Simulation summary

| Crystal | Symmetry | System | Theory | Remark | ΔHf [eV atom⁻¹] |
|---|---|---|---|---|---|
| ordered Na0.5Li0.5SbSe2 | P21/m | 2:2 superlattice | GGA-PBE | - | -0.6 |
| ordered HgTe0.5Se0.5 | P3m1 | - | r²SCAN | doubtful: it includes the strain energy of another functional's geometry | -0.2 |
| ordered Ba0.5Sr0.5Cd2As2 | P-3m1 | 2:2 superlattice | GGA-PBE | - | -0.6 |
| PbSnTa2S4 | P-3m1 | 1:1 superlattice | PET-MAD-S 1.6 (machine-learned potential) | - | -1.0 |
| Th2SiGeTe2 | P4/mmm | 1 + 1 superlattice | SevenNet-0 (machine-learned potential) | - | -1.0 |
| Fe2PdPtNi4 | Pmm2 | 1 + 1 superlattice | AM05 | doubtful: it includes the strain energy of another functional's geometry | -0.1 |
| HfZrSe2Te2 | Pm | - | LDA | - | -1.1 |
| Al2VTaSc2As2 | Pm | 2:2 superlattice | GGA-PBEsol | - | -0.5 |
| PbSnSTe | Pm | 1:1 superlattice | r²SCAN | doubtful: it includes the strain energy of another functional's geometry | -0.4 |
| ordered Mg0.25Cd0.25Zn0.5O | P-4m2 | 1:1 superlattice | SevenNet-l3i5 (machine-learned potential) | - | -1.6 |
| Ca2N | R-3m | - | WC | doubtful: it includes the strain energy of another functional's geometry | -0.9 |
| ordered Hf0.5Ti0.5VCN | P4/mmm | 1:1 superlattice | GGA-PBEsol | - | -1.1 |